{"compound": "(11-20) YScAsTe surface", "space_group": "R3m, rhombohedral", "system": "4.0 Å film", "method": "HSEsol", "work function [eV]": 3.90}
{"compound": "cobalt zinc germanide (Co2ZnGe)", "space_group": "P4/mmm, tetragonal", "system": "(110)-oriented surface, 8.0 Å film", "method": "optB86b-vdW", "work function [eV]": 4.95}